| Crystal | Symmetry | Case | measured | Functional | Remark | Result |
|---|---|---|---|---|---|---|
| TaNi6Ga | P4/mmm | neutral Ni-on-Ga antisite, 32-atom cell | - | r²SCAN | - | average outward breathing displacement of the defect's nearest neighbours -0.016 angstrom; maximum atomic displacement in the host lattice 0.032 angstrom |
| Ca<sub>2</sub>CuFeO<sub>3</sub>Se | P4/nmm, #129 | (100) face, 5.7 Å slab | - | GGA-PBEsol | doubtful | spin polarization near the Fermi level -42.08 % |
| strontium titanate | R-3, #148 | (11-20) face, 8.0 Å slab | SrTiO3 (perovskite): band gap 3.2 eV (n-type anode, band-gap light photon energy) | HISS | - | calculated electronic band gap 5.97 eV |
| La<sub>2</sub>Cu<sub>4</sub>GeSbP<sub>2</sub> | I2<sub>1</sub>2<sub>1</sub>2<sub>1</sub>, #24 | - | - | rev-vdW-DF2 | doubtful: it includes the strain energy of another functional's geometry | formation energy per atom -0.67 eV/atom |
| SnHg<sub>3</sub>Se<sub>4</sub> | I-42m, #121 | - | - | PET-MAD-S 1.6 (machine-learned potential) | - | formation energy per atom -0.20 eV/atom |
| SnBiSbTe4 | P2/m | sheet, 1 layer | - | rVV10 | - | cleaving energy 0.42 J m-2 |
| Ag<sub>3</sub>ZnIn<sub>8</sub> | - | (111) surface slab, thickness ≈ 11 Å, Sn substituted for the outermost In | - | SG4 | - | mean density of states in a window of roughly ±0.2 eV centred on E<sub>F</sub> 0.474 states/eV per atom |
| Nb<sub>2</sub>WSi<sub>2</sub> | P4/mbm, #127 | - | - | WC | - | mean density of states in a window of roughly ±0.2 eV centred on E<sub>F</sub> 0.564 states/eV per atom |